First-principles data

When a Si dangling bond (backed by three N) after O addition, near the interface of Si3N4 on the polar faces of Al0.25Ga0.75N (depth 1.0 Å in a-Si3N4 from interface 2 with the N face (000-1) of Al0.25Ga0.75N) is calculated with r2SCAN meta-GGA (remark: one site in one model; the site was built around H, so may be tight; a lower structure may be missing; the passivant also bonds to other atoms; not checked against measurements), the passivation reaction energy relative to O2 molecules, with the Fermi level at Al0.25Ga0.75N midgap (negative if exothermic) is -2.73 eV and the passivation reaction energy (negative if exothermic) from H2O, releasing H2 (Fermi level at mid-gap of Al0.25Ga0.75N) is -0.24 eV.